DFT results

At the r²SCAN level, Na₃Cr₂NpSe₆ (C2/m) shows a magnetisation of 0.43 T.
According to r²SCAN, La₂MgNi₃Ga₄ (P-4m2) has an interband ε2 (0.5 eV) of 95, an interband ε2 (0.75 eV) of 51, an interband ε2 (1 eV) of 33, an interband ε2 (1.25 eV) of 24, an interband ε2 (1.5 eV) of 20 and an interband ε2 (2 eV) of 14.
At the r²SCAN+rVV10 level, PdCrSe₄ (C2/m) shows a resistivity times mean free path along worst axis of 39.2 ×10⁻¹⁶ Ω m².
At the r²SCAN level, V₂ReSi (Ama2) shows a resistivity times mean free path along worst axis of 12.4 ×10⁻¹⁶ Ω m².
At the r²SCAN+rVV10 level, C₂₆H₂₂Br₂N₂O₂ (P-1) shows an electrons per atom (filled shells, N 2p) of 2.9, a band centre from the valence band top (filled shells, N 2p) of -6.54 eV, an electrons per atom (filled shells, Br 4p) of 5.7 and a band centre from the valence band top (filled shells, Br 4p) of -0.44 eV.
At the r²SCAN level, TaAu₃ (Pmmn) shows an interband ε2 (3 eV) of 14 and an interband ε2 (5 eV) of 13.
At the r²SCAN level, CaWB₄ (P6/mmm) shows a states at the Fermi level per eV per atom of its element (Ca 3d) of 0.14, a states at the Fermi level per eV per atom of its element (W 5d) of 0.46 and a states at the Fermi level per eV per atom of its element (B 2p) of 0.093.
At the r²SCAN level, Ti₂Cu₃Si (P6₃/mmc) shows a resistivity times mean free path along worst axis of 19.8 ×10⁻¹⁶ Ω m² and a spin polarisation of current of -11 %.